Simulation summary

compound; symmetry; case; method; remark; calculated energy band gap [eV]
Na4ZnAsP; R3m; -; HSE06 hybrid DFT; -; 1.3
monoclinic C1 Nb1 Ta1; Cm; -; DFT-LDA; -; 0.0
SrFeCoSi2; I-4m2; +1.5% biaxial strain in the (001) plane; DFT-LDA; -; 0.0
rhombohedral Cd1 Hg1 O7 Zn5; R3m; -; r2SCAN+D4; doubtful: the gap is so narrow that the bands may be crossed or inverted; 0.0
orthorhombic gadolinium scandate; -; -3% uniaxial strain along [001], other dimensions held; HSE06 hybrid DFT; -; 6.3
tetragonal Al1 As5 Ga2 In2; I-4m2; on the lattice of In2Ga2AlSb5; HSE06 hybrid DFT; -; 0.0
rhombohedral Ca1 La1 S2; R-3m; on the lattice of CaYS2; HSE06 hybrid DFT; -; 0.0
monoclinic Ge1 P3 Ta4; C2; -; OFR2; -; 0.0